Computed values

Q: What does DFT (PBE) give for tetragonal zirconium dioxide?
A: The a-axis length is 3.623 Å, the c is 5.280 Å, the density is 5.905 g/cm3, the avg. NN distance rNN is 2.080 Å and the minimum nearest-neighbour distance is 2.080 Å.
Measurements on it find a = 5.11 Å (tetragonal, face-centred fluorite-type cell) and a density of 6.1 g/cm³ (tetragonal, theoretical density).

Q: What does DFT (PBE) give for tetragonal As₃GaIn₂ [No. 119]?
A: The a-axis length is 4.271 Å and the c is 18.17 Å.

Q: What does DFT (r2SCAN) give for monoclinic ordered In₀.₈Ga₀.₂P [No. 8]?
A: The a-axis length is 7.124 Å, the cell length b is 4.113 Å and the c is 17.00 Å.

Q: What does PBE+D3(BJ) give for a substitutional As impurity at the Se site (As_Se) in trigonal ordered SnS₁.₅Se₀.₅ [No. 156] (1/4 substitution)?
A: The a-axis length is 3.690 Å, the c is 11.89 Å, the mean dopant-site bond length (CN = 3) is 2.729 Å and the volume change per atom is -0.321 %.

Task: estimate the DFT (PBEsol) result for orthorhombic Cu₂GeO₄ [No. 70].
Answer: a-axis length 7.894 Å, cell length b 7.896 Å and c 9.767 Å

Q: What does DFT (r2SCAN) give for CsCaBr3 [P63/mmc]?
A: The a-axis length is 7.847 Å, the c is 7.120 Å, the density is 3.609 g/cm3, the avg. NN distance rNN is 3.088 Å and the minimum nearest-neighbour distance is 2.880 Å.
Measurements on CsCaBr3 (Pm-3m) find a density of 3.72 g/cm³ (Eu2+-doped).

Task: estimate the DFT (PBE) result for trigonal AuInNiSn [No. 156].
Answer: a-axis length 4.204 Å, c 5.292 Å, density 10.03 g/cm3, avg. NN distance rNN 2.656 Å and minimum nearest-neighbour distance 2.639 Å

Q: What does DFT (r2SCAN) give for a substitutional Sn impurity at the Ta site (Sn_Ta) in monoclinic Ta₂O₅ (tantala) [No. 12] (12.5% Sn doping)?
A: The a-axis length is 8.850 Å, the cell length b is 6.649 Å, the c is 6.098 Å, the mean dopant-site bond length (CN = 5) is 1.995 Å and the volume change per atom is 7.242 %.

Q: What does DFT (PBEsol) give for a substitutional Bi impurity at the Te site (Bi_Te) in trigonal Pb₃Se₂Te [No. 164] (in-plane biaxial strain of -1.5%, (0001) orientation (pseudocubic {111}), 1-in-4 substitution)?
A: The a-axis length is 4.324 Å, the c is 10.95 Å, the mean dopant-site bond length (CN = 6) is 3.156 Å and the volume change per atom is -0.062 %.

Q: What does DFT (PBE) give for L12 tantalum trialuminide?
A: The a-axis length is 3.999 Å.

Task: estimate the DFT (r2SCAN) result for a substitutional In impurity at the Zn site (In_Zn) in cubic VZn₃ [No. 221] (1/24 substitution).
Answer: a-axis length 3.803 Å, mean dopant-site bond length (CN = 12) 2.748 Å and volume change per atom 1.798 %

Q: What does DFT (PBE) give for monoclinic ordered Ge₀.₅Si₀.₅O₂ [No. 14]?
A: The a-axis length is 5.169 Å, the cell length b is 4.370 Å, the c is 5.168 Å, the density is 5.143 g/cm3, the avg. NN distance rNN is 1.796 Å and the conventional-cell β is 114.3 deg.